Computed values

Task: estimate the WC result for Cd5SeS2Te2 (Cm) (remark: doubtful: it includes the strain energy of another functional's geometry).
Answer: energy of mixing from Cd5S3Te2 and Cd5Se3Te2 in the Imm2 structure 1.758 meV/atom